First-principles data

* rutile cell of 16 TiO2 formula units with 2 Ti replaced with Al and 1 O atom removed, epitaxial (110) film at a biaxial strain of +2%, most stable of the arrangements tested, Cm phase, in the ideal rutile frame with a ≤ b: GGA-PBEsol (remark: not checked against measurements; the rutile cell can't hold a distortion that may lower it; for one orientation of the dopants; the cell is polar, so this may be a frozen ferroelectric's response; undoped rutile TiO2 comes out much too soft; includes local shifts around the defects) ionic polarization calculated from formal charges 15.4 μC/cm²
* rutile cell of 8 TiO2 formula units with 2 Ti replaced with Al and 1 O atom removed, most stable structure found, P1 symmetry, (110) film epitaxially constrained to SnO2, axes referred to ideal rutile with a ≤ b: GGA-PBEsol (remark: not checked against measurements; the cell is polar, so this may be a frozen ferroelectric's response; undoped rutile TiO2 comes out much too soft; includes local shifts around the defects) ionic polarization calculated from formal charges 12.0 μC/cm²
* perovskite polymorph of SrTiO3, (111) film clamped to the lattice of SrRuO3, space group C2/c, pseudocubic axes a ≤ b ≤ c: DFT-LDA (remark: not checked against measurements; functionals disagree on whether it's polar; its symmetry isn't settled; omits the quantum motion that keeps real SrTiO3 non-polar) ionic polarization calculated from formal charges 0.0 μC/cm²
* rutile TiO2 with 1 Gd for Ti and 1 interstitial H in 8 formula units, lowest arrangement found, stress-free, space group P1, the ideal rutile cell's axes a ≤ b: r2SCAN+rVV10 (remark: not checked against measurements; the cell is polar, so this may be a frozen ferroelectric's response; undoped rutile TiO2 comes out much too soft; includes local shifts around the defects) ionic polarization calculated from formal charges 18.4 μC/cm²
* perovskite polymorph of BaTiO3, film orientation: (111), biaxial strain: 0%, SG: R3m, axes: pseudocubic, a ≤ b ≤ c: DFT-LDA (remark: not checked against measurements; functionals give different space groups; the cell is polar, so this may be a frozen ferroelectric's response) ionic polarization calculated from formal charges 17.6 μC/cm²
* SrTiO3 (perovskite, 4 f.u. cell, 1 Ba in place of Sr), (110) film clamped to the lattice of SrRuO3, space group Pmm2, pseudocubic axes a ≤ b: DFT-LDA (remark: not checked against measurements; functionals give different space groups; for one orientation of the dopants; the cell is polar, so this may be a frozen ferroelectric's response; omits the quantum motion that keeps real SrTiO3 non-polar; includes local shifts around the defects) ionic polarization calculated from formal charges 8.4 μC/cm²
* rutile cell of 16 TiO2 formula units with 2 Ti replaced with La and 1 O atom removed, minimum-energy configuration among those examined, no residual stress, sp. gr. P1, rutile parent-cell axes (a ≤ b): DFT-LDA (remark: not checked against measurements; the rutile cell is partly reconstructed; the rutile cell can't hold a distortion that may lower it; the cell is polar, so this may be a frozen ferroelectric's response; undoped rutile TiO2 comes out much too soft; includes local shifts around the defects) ionic polarization calculated from formal charges 13.4 μC/cm²
* (Nd, Ta) co-doped rutile TiO2 with 1 Nd and 1 Ta on Ti sites in 8 formula units, minimum-energy configuration among those examined, no residual stress, sp. gr. P1, rutile parent-cell axes (a ≤ b): GGA-PBEsol (remark: not checked against measurements; functionals give different forms of the rutile cell; the cell is polar, so this may be a frozen ferroelectric's response; undoped rutile TiO2 comes out much too soft; includes local shifts around the defects) ionic polarization calculated from formal charges 20.4 μC/cm²
* SrTiO3–BaTiO3 perovskite superlattice with (001) orientation, 1 and 3 cation planes in turn, stress-free, space group Cm, pseudocubic axes a ≤ b: GGA-PBEsol (remark: not checked against measurements; the cell is polar, so this may be a frozen ferroelectric's response; omits the quantum motion that keeps real SrTiO3 non-polar) ionic polarization calculated from formal charges 21.2 μC/cm²
* rutile cell of 12 TiO2 formula units with 2 Ti replaced with Nd and 1 O atom removed, minimum-energy configuration among those examined, no residual stress, sp. gr. P1, rutile parent-cell axes (a ≤ b): DFT-LDA (remark: not checked against measurements; the rutile cell is partly reconstructed; the rutile cell can't hold a distortion that may lower it; an anion lies between two sites, so this means little; the cell is polar, so this may be a frozen ferroelectric's response; undoped rutile TiO2 comes out much too soft; includes local shifts around the defects) ionic polarization calculated from formal charges 23.4 μC/cm²
* perovskite CaTiO3 with 1 Ga for Ti and 1 Nb for Ti in 8 formula units, lowest arrangement found, stress-free, space group P1, pseudocubic axes a ≤ b ≤ c: DFT-LDA (remark: not checked against measurements; functionals disagree on how polar it is; the cell is polar, so this may be a frozen ferroelectric's response; includes local shifts around the defects) ionic polarization calculated from formal charges 1.3 μC/cm²
* a (110) superlattice of rutile TiO2 and ZrO2, 1 and 3 cation planes in turn, stress-free, space group Pm, the ideal rutile cell's axes a ≤ b: r2SCAN+rVV10 (remark: not checked against measurements; the cell is polar, so this may be a frozen ferroelectric's response; undoped rutile TiO2 comes out much too soft) ionic polarization calculated from formal charges 8.5 μC/cm²
* rutile cell of 8 TiO2 formula units with 2 Ti replaced with Ga and 1 O atom removed, most stable structure found, P1 symmetry, (110) film epitaxially constrained to RuO2, axes referred to ideal rutile with a ≤ b: DFT-LDA (remark: not checked against measurements; for one orientation of the dopants; the cell is polar, so this may be a frozen ferroelectric's response; undoped rutile TiO2 comes out much too soft; includes local shifts around the defects) ionic polarization calculated from formal charges 17.9 μC/cm²
* perovskite SrTiO3 with 1 W for Ti and 1 Sr vacancy in 4 formula units, lowest arrangement found, stress-free, space group P1, pseudocubic axes a ≤ b ≤ c: r2SCAN+rVV10 (remark: not checked against measurements; the cell is polar, so this may be a frozen ferroelectric's response; omits the quantum motion that keeps real SrTiO3 non-polar; includes local shifts around the defects) ionic polarization calculated from formal charges 17.7 μC/cm²
* lanthanum- and fluorine-doped TiO2 anatase (1 La in place of titanium and 1 F in place of oxygen in 8 formula units), stress-free P1 structure, lowest-energy arrangement identified, parent anatase axes, a ≤ b: GGA-PBEsol (remark: not checked against measurements; functionals give different space groups; the cell is polar, so this may be a frozen ferroelectric's response; includes local shifts around the defects) ionic polarization calculated from formal charges 6.9 μC/cm²
* SrTiO3–BaZrO3 perovskite superlattice with (110) orientation, 1 and 1 cation planes in turn, stress-free, space group Fmm2, pseudocubic axes a ≤ b: GGA-PBEsol (remark: not checked against measurements; the cell is polar, so this may be a frozen ferroelectric's response; omits the quantum motion that keeps real SrTiO3 non-polar) ionic polarization calculated from formal charges 23.6 μC/cm²
* anatase TiO2 with 1 Y for Ti and 1 V for Ti in 8 formula units, lowest arrangement found, stress-free, space group Cmm2, the ideal anatase cell's axes a ≤ b: DFT-LDA (remark: not checked against measurements; functionals give different space groups; the cell is polar, so this may be a frozen ferroelectric's response; includes local shifts around the defects) ionic polarization calculated from formal charges 8.4 μC/cm²
* BaTiO3 perovskite with 2 Ga on Ti sites and 1 oxygen vacancy per 8 f.u., stress-free P4mm structure, most stable ordering found, pseudocubic frame with a ≤ b ≤ c: r2SCAN+rVV10 (remark: not checked against measurements; the cell is polar, so this may be a frozen ferroelectric's response; includes local shifts around the defects) ionic polarization calculated from formal charges 16.7 μC/cm²
* SrTiO3–LaScO3 perovskite superlattice with (111) orientation, 2/2 cation-plane stacking, zero stress, P1 symmetry, pseudocubic a ≤ b ≤ c: GGA-PBEsol (remark: not checked against measurements; the cell is polar, so this may be a frozen ferroelectric's response; omits the quantum motion that keeps real SrTiO3 non-polar) ionic polarization calculated from formal charges 6.0 μC/cm²
* rutile TiO2 with 2 Al for Ti and 1 O vacancy in 8 formula units, lowest arrangement found, (110) film clamped to the lattice of IrO2, space group Cm, the ideal rutile cell's axes a ≤ b: r2SCAN+rVV10 (remark: not checked against measurements; the cell is polar, so this may be a frozen ferroelectric's response; undoped rutile TiO2 comes out much too soft; includes local shifts around the defects) ionic polarization calculated from formal charges 22.9 μC/cm²
* SrTiO3–BaTiO3 perovskite superlattice with (001) orientation, 3 and 1 cation planes in turn, stress-free, space group Pc, pseudocubic axes a ≤ b: GGA-PBEsol (remark: not checked against measurements; the cell is polar, so this may be a frozen ferroelectric's response; omits the quantum motion that keeps real SrTiO3 non-polar) ionic polarization calculated from formal charges 16.4 μC/cm²
* perovskite SrTiO3 with 1 Cd for Sr in 4 formula units, stress-free, space group P1, pseudocubic axes a ≤ b ≤ c: GGA-PBEsol (remark: not checked against measurements; functionals disagree on how polar it is; the cell is polar, so this may be a frozen ferroelectric's response; omits the quantum motion that keeps real SrTiO3 non-polar; includes local shifts around the defects) ionic polarization calculated from formal charges 11.8 μC/cm²
* superlattice of alternating (001) layers of anatase TiO2 and HfO2, alternating 3 and 1 cation layers, stress-free, space group P-421m, axes of the ideal anatase cell with a ≤ b: DFT-LDA (remark: not checked against measurements; functionals disagree on whether it's polar) ionic polarization calculated from formal charges 0.0 μC/cm²
* rutile TiO2 with 1 Be for Ti and 1 W for Ti in 8 formula units, lowest arrangement found, stress-free, space group P1, the ideal rutile cell's axes a ≤ b: DFT-LDA (remark: not checked against measurements; the rutile cell is partly reconstructed; the cell is polar, so this may be a frozen ferroelectric's response; undoped rutile TiO2 comes out much too soft; includes local shifts around the defects) ionic polarization calculated from formal charges 22.3 μC/cm²